First-principles data

We ran DFT (r2SCAN) on LaGa$_{2}$ intermetallic (P6/mmm) (remark: without LO-TO splitting) and found that its maximum zone-center phonon frequency (no LO-TO splitting) is 247 cm⁻¹. We ran optB88-vdW on CaAl$_{2}$Ge$_{2}$ (calcium aluminum germanide) (P$\bar{3}$m1) (using the CaAl$_{2}$Si$_{2}$ cell parameters) and found that its DOS near E$_{F}$ (about ±0.2 eV) is 0.093 states/eV per atom. When ordered W$_{0.5}$Mo$_{0.5}$N (Pmc2$_{1}$) ((010) in-plane biaxial strain of -2.4%) is calculated with rSCAN, the DOS near E$_{F}$ (about ±0.2 eV) is 0.346 states/eV per atom, the E$_{strained}$ − E$_{unstrained}$ is 27.40 meV atom⁻¹ and the ⟨σ$_{∥}$⟩ (tension positive) is -18.43 GPa. When HfCoPt6 (P4/mmm) is calculated with DFT (PBE), the magnetization M is 0.0 μB per atom. We ran DFT (PBE) on Co$_{2}$PtPd intermetallic (P4mm) (biaxially strained by -3.6% in the (110) plane, cell otherwise fixed) and found that its average nearest-neighbor distance is 2.564 Å, its distance from palladium to the closest atom in its first coordination shell is 2.556 Å and its longest Pd bond length in the first coordination shell is 2.631 Å. When ZnSnS$_{3}$ (zinc tin sulfide) (R$\bar{3}$) is calculated with PBE+D3(BJ), the formation energy is -0.6 eV atom⁻¹. We ran DFT (PBEsol) on NaZrS$_{2}$ (sodium zirconium sulfide) (R3m) (remark: doubtful: it includes the strain energy of another functional's geometry) and found that its formation energy is -1.6 eV atom⁻¹. We ran DFT (PBE) on LaTe (lanthanum monotelluride) (Fm$\bar{3}$m) (using the YTe cell parameters) and found that its average nearest-neighbor distance is 3.084 Å and its average La-site bond length (6 nearest neighbors) is 3.084 Å. Experimentally, unstrained InGaZnO4 (R-3m) has a band gap of 3.5 eV (single crystal). When InGaZnO4 (R3m) (-3% uniaxial strain along [0001]) is calculated with DFT (PBEsol), the theoretical minimum vertical band gap is 1.244 eV. We ran DFT (LDA) on PtPdSi$_{2}$ (platinum palladium silicide) (P4/mmm) (remark: doubtful: it includes the strain energy of another functional's geometry) and found that its formation energy is -0.3 eV atom⁻¹. We ran PET-OMat-S (machine-learned potential) on In$_{2}$AuSb$_{3}$ (indium gold antimonide) (Cc) and found that its volume per atom is 34 A^3/atom. We ran DFT (r2SCAN) on CdGeCO (P3m1) and found that its formation energy is 0.4 eV atom⁻¹.